Simulation summary

Q: What does PBEsol on HSE06 geometries give for Si-site Pb (Pb$_\text{Si}$) in α-quartz SiO$_{2}$ (P3$_{2}$21) (charge -1, spin 1/2, about C1 symmetry, nucleus: Si with 4 O at 1.57 to 1.63 Å, 3.39 Å from the atom with the most spin) (remark: the isotropic part lacks core polarization)?
A: The Fermi-contact hyperfine coupling a for silicon-29 is -16.0 MHz and the silicon-29 dipolar hyperfine coupling constant (A∥ − A$_{iso}$)/2 is -1.36 MHz.

Q: What does DD-PBE0 on HSE06 geometries give for a pair made of a Si-on-C antisite and Si-site Ti (Si$_\text{C}$–Ti$_\text{Si}$) in 4H-SiC (4H polytype, charge +1, spin 1/2, on the quasi-cubic site of C and the quasi-cubic site of Si, about C3v symmetry, nucleus: Si with 4 C at 1.88 to 2.00 Å, 6.66 Å from the atom with the most spin) (remark: the isotropic part lacks core polarization)?
A: The Fermi-contact hyperfine coupling a for silicon-29 is -16.4 MHz and the silicon-29 dipolar hyperfine coupling constant (A∥ − A$_{iso}$)/2 is -2.71 MHz.

Q: What does DD-PBE0 on HSE06 geometries give for a pair made of Si-site P and interstitial H (P$_\text{Si}$–H$_\text{i}$) in zircon-type ZrSiO$_{4}$ (charge -1, spin 1/2, about C1 symmetry, nucleus: Si with 4 O at 1.62 to 1.63 Å, 3.01 Å from the atom with the most spin) (remark: this charge is never the stable one; the isotropic part lacks core polarization)?
A: The Fermi-contact hyperfine coupling a for silicon-29 is -0.65 MHz and the silicon-29 dipolar hyperfine coupling constant (A∥ − A$_{iso}$)/2 is -0.41 MHz.

Q: What does HSE06 hybrid DFT give for a pair made of O-site F and the O vacancy (F$_\text{O}$–V$_\text{O}$) in hafnon (HfSiO$_{4}$) (charge -2, spin 1/2, about Cs symmetry, nucleus: Si with 4 O at 1.64 to 1.70 Å, 2.74 Å from the atom with the most spin) (remark: the isotropic part lacks core polarization)?
A: The Fermi-contact hyperfine coupling a for silicon-29 is 7.12 MHz and the silicon-29 dipolar hyperfine coupling constant (A∥ − A$_{iso}$)/2 is 0.75 MHz.

Q: What does r2SCAN on HSE06 geometries give for Si-site Ag (Ag$_\text{Si}$) in β-Si$_{3}$N$_{4}$ (P6$_{3}$/m) (charge +1, spin 2, about Cs symmetry, nucleus: Si with 4 N at 1.69 to 1.74 Å, 3.6 Å from the atom with the most spin, mean of 2 alike) (remark: the ground state is unsure; the isotropic part lacks core polarization)?
A: The Fermi-contact hyperfine coupling a for silicon-29 is 5.60 MHz and the silicon-29 dipolar hyperfine coupling constant (A∥ − A$_{iso}$)/2 is 0.20 MHz.

Q: What does PBEsol on HSE06 geometries give for a pair made of a substitutional Se impurity and interstitial Ni (Se$_\text{Si}$–Ni$_\text{i}$) in diamond cubic Si (Fd$\bar{3}$m) (charge +1, spin 1/2, about Cs symmetry, nucleus: Si with 4 Si at 2.35 to 2.36 Å, 5.8 Å from the atom with the most spin, mean of 2 alike) (remark: probably depends on the cell's size; the isotropic part lacks core polarization)?
A: The Fermi-contact hyperfine coupling a for silicon-29 is -16.5 MHz and the silicon-29 dipolar hyperfine coupling constant (A∥ − A$_{iso}$)/2 is -0.51 MHz.

Q: What does r2SCAN on HSE06 geometries give for Si-site Ni (Ni$_\text{Si}$) in sinoite (Si$_{2}$N$_{2}$O) (charge -2, spin 1, about C1 symmetry, nucleus: Si with 1 O at 1.64 Å and 3 N at 1.65 to 1.76 Å, 3.16 Å from the atom with the most spin) (remark: the isotropic part lacks core polarization)?
A: The Fermi-contact hyperfine coupling a for silicon-29 is 2.58 MHz and the silicon-29 dipolar hyperfine coupling constant (A∥ − A$_{iso}$)/2 is 0.38 MHz.

Task: estimate the DD-PBE0 on HSE06 geometries result for Mn on Si's site in zinc-blende SiGe (F-43m) (an ordered alloy, charge +1, spin 1, about Td symmetry, nucleus: Si with 4 Ge at 2.40 Å, 7.86 Å from the atom with the most spin, mean of 12 alike) (remark: may be spin-contaminated; the isotropic part lacks core polarization).
Answer: Fermi-contact hyperfine coupling a for silicon-29 0.53 MHz and silicon-29 dipolar hyperfine coupling constant (A∥ − A$_{iso}$)/2 0.75 MHz

Task: estimate the DD-PBE0 on HSE06 geometries result for Ge on Al's site next to Si on Al's site in wurtzite AlN (P63mc) (charge +1, spin 1/2, about Cs symmetry, nucleus: Si with 4 N at 1.72 to 1.80 Å, part of the defect, 3.22 Å from the atom with the most spin) (remark: this charge is never the stable one; the isotropic part lacks core polarization).
Answer: Fermi-contact hyperfine coupling a for silicon-29 -0.94 MHz and silicon-29 dipolar hyperfine coupling constant (A∥ − A$_{iso}$)/2 -3.23 MHz

Q: What does HSE06 hybrid DFT give for a pair made of Hf-site Si and the O self-interstitial (Si$_\text{Hf}$–O$_\text{i}$) in ZrHfO$_{4}$ (Pc) (polar orthorhombic phase, Hf and Zr in alternate (001) planes, charge +1, spin 1/2, about C1 symmetry, nucleus: Si with 6 O at 1.73 to 1.88 Å, part of the defect, 1.83 Å from the atom with the most spin) (remark: this charge is never the stable one; the isotropic part lacks core polarization)?
A: The Fermi-contact hyperfine coupling a for silicon-29 is 15.6 MHz and the silicon-29 dipolar hyperfine coupling constant (A∥ − A$_{iso}$)/2 is -0.61 MHz.

Task: estimate the PBEsol on HSE06 geometries result for a pair made of P-site O and In-site Si (O$_\text{P}$–Si$_\text{In}$) in zinc blende InP (F$\bar{4}$3m) (charge +1, spin 1/2, about Cs symmetry, nucleus: Si with 1 O at 1.62 Å and 3 P at 2.30 to 2.37 Å, part of the defect, 4.22 Å from the atom with the most spin) (remark: this charge is never the stable one; the isotropic part lacks core polarization).
Answer: Fermi-contact hyperfine coupling a for silicon-29 -18.0 MHz and silicon-29 dipolar hyperfine coupling constant (A∥ − A$_{iso}$)/2 -2.19 MHz

Task: estimate the r2SCAN on HSE06 geometries result for a pair made of P-site O and Ga-site Si (O$_\text{P}$–Si$_\text{Ga}$) in zinc blende GaP (charge -1, spin 1/2, about C1 symmetry, nucleus: Si with 1 O at 1.60 Å and 3 P at 2.26 to 2.36 Å, part of the defect, 3.74 Å from the atom with the most spin) (remark: this charge is never the stable one; rough, as it's sensitive to the k-mesh; the isotropic part lacks core polarization).
Answer: Fermi-contact hyperfine coupling a for silicon-29 -6.88 MHz and silicon-29 dipolar hyperfine coupling constant (A∥ − A$_{iso}$)/2 -0.21 MHz